| Crystal | Case | Method | Remark | ω_max(Γ) [cm-1] |
|---|---|---|---|---|
| MoS2 | 2D sheet | GGA-PBE | without LO-TO splitting | 458 |